- 2H β-gallium(II) selenide, isolated sheet, number of layers: 1: DFT-LDA electron affinity 4.22 eV [experimental value: GaSe (phase not stated): electron affinity 3.35 eV]
- rock-salt tantalum monocarbide, (001) surface plane, 11.2 Å thick layer: WC computed bandgap 0.00 eV
- monoclinic PdNi (C2/m), (100) surface plane, 4.3 Å thick layer: DFT (PBE) average DOS within approximately ±0.2 eV of the Fermi level 1.758 states/eV per atom, spin polarization near the Fermi level -79.65 %, maximum local spin moment 0.962 μ_B
- monoclinic GeSb2SeTe3 (Cm), isolated sheet, number of layers: 1: r2SCAN+rVV10 (remark: doubtful) electron affinity 4.44 eV
- tetragonal KMnP (P4/nmm), (100) surface plane, 9.5 Å thick layer: DFT (PBE) (remark: not the ground state) work function φ 2.86 eV
- AlN (aluminium nitride), (11-20) surface plane, 7.8 Å thick layer: DFT (PBEsol) (remark: doubtful: it includes the strain energy of another functional's geometry) surface energy σ 2.38 J m⁻²
- Y3ScO6 (R3), Hf substituting for Y (site 2 of 3), 1 in 9: r2SCAN meta-GGA (remark: doubtful) total spin moment m_s of the cell 1 μ_B, maximum local spin moment 0.331 μ_B
- hexagonal Ga2TeSe (P6_3mc), isolated sheet, 2 layers thick: DFT-LDA (remark: doubtful) IP 5.60 eV
- TiSeS (P-3m1), Bi substituting for Se, 12.5% Bi: PBE+D3(BJ) cell parameter a 3.399 Å, cell length c 11.63 Å, average distance from the impurity site to the 3 nearest atoms 2.943 Å, volume change per atom 1.327 %
- trigonal HfZr3Ti2N6 (P-3m1), neutral Ti vacancy, 48 atoms/cell: LAK average DOS within approximately ±0.4 eV of the Fermi level 0.309 states/eV per atom
- trigonal TaSiC2 (P3m1), (11-20) surface plane, 8.0 Å thick layer: DFT (PBE) work function φ 4.07 eV
- rhombohedral Hf5C2N3 (R-3m), (100) surface plane, 5.6 Å thick layer: PET-OMAD-S (machine-learned potential) surface energy σ 3.66 J m⁻²
- monoclinic WTeS (C2/m), isolated sheet, 2 layers thick: PBE+D3(BJ) electron affinity 3.68 eV
- cubic CoCu2 (Fm-3m), (111) surface plane, 6.4 Å thick layer: DFT (PBE) computed bandgap 0.00 eV
- Mg2SSe (P3m1), P substituting for Se (site 1 of 2), 1 in 8: HSEsol (remark: doubtful) total spin moment m_s of the cell 1 μ_B
- monoclinic Sb4SSeTe4 (Cm): PBE+D3(BJ) computed bandgap 0.25 eV
- hexagonal Mg2Ti3O8 (P6_3mc): LAK computed largest eigenvalue gap in the neighborhood of the Fermi level 3.370 eV, computed energy of the lowest unoccupied state relative to the highest occupied state 3.370 eV
- orthorhombic MgCdZnO3 (Imm2), (100) surface plane, 5.0 Å thick layer: DFT (PBEsol) surface energy σ 1.10 J m⁻²
- HfSnS4 (Imma): HSE06@PBE computed bandgap 1.17 eV
- tetragonal CoPtAl2 (P4/mmm), Cu substitutional on Co, 1 out of 8: DFT (PBEsol) energy of substitution 0.81 eV
- hexagonal Ta2AsP (P-6m2): PW91 average DOS within approximately ±0.4 eV of the Fermi level 0.178 states/eV per atom
- ScIn2GaO6 (R3): DFT (PBE) second-order elastic constant C44 62.19 GPa, frequency of the highest optical mode at Γ in the computed cell 596.9 cm-1, mixing energy relative to ScIn3O6 and ScGa3O6 in the R3 structure 16.20 meV per atom, VRH Poisson's ratio 0.323, longitudinal wave velocity of the polycrystalline aggregate 6.470 km/s, transverse acoustic velocity v_T in polycrystalline form 3.311 km/s
- rhombohedral NaLiNb2O6 (R3): HSE06@PBE computed bandgap 5.07 eV
- tetragonal YSc2InN4 (I4/mmm), Ca substitutional on Sc, 1 out of 8: DFT (PBE) cell parameter a 4.707 Å, cell length c 9.376 Å, average distance from the impurity site to the 6 nearest atoms 2.464 Å, volume change per atom 1.427 %
- CdGeBr2Cl4, isolated sheet: HSEsol computed bandgap 3.46 eV
- tetragonal Zr2Si (dizirconium silicide) (I4/mcm): DFT-LDA average DOS within approximately ±0.4 eV of the Fermi level 0.578 states/eV per atom
- rhombohedral CdSnSb2 (R3m), P substitutional on Sb (next to 1 Cd and 3 Sn), 1 out of 14: r2SCAN meta-GGA average DOS within approximately ±0.4 eV of the Fermi level 0.224 states/eV per atom
- Mg2Cd2HgTe3Se2 (C2): vdW-DF-cx (remark: doubtful: it includes the strain energy of another functional's geometry) formation energy -0.59 eV/atom
- monoclinic IrRh2Al3 (C2/m), Cd substitutional on Al (next to 2 Ir and 6 Rh), 1 out of 12: DFT-LDA cell parameter a 4.217 Å, lattice parameter b 12.64 Å, cell length c 2.980 Å, average distance from the impurity site to the 8 nearest atoms 2.660 Å, volume change per atom 1.880 %
- tetragonal CuSnO2 (P4mm), isolated sheet, 2 layers thick: r2SCAN meta-GGA (remark: doubtful) work function φ 4.98 eV
- trigonal SnSi2 (P3m1), (11-20) surface plane, film thickness: 6.2 Å, termination: H: DFT (PBE) electron affinity 3.34 eV
- cubic Sr2TiSnO6 (Fm-3m): DFT (PBE) (remark: doubtful: the cell and its end members may not have kept one structure) mixing energy relative to SrTiO3 and SrSnO3 in the Pm-3m structure -2.693 meV per atom